Simulation summary

Mg6Ir2Ag (P-3m1), (0001) surface, 8.5 Å film / hybrid DFT (HSE06) / workfunction: 3.2 eV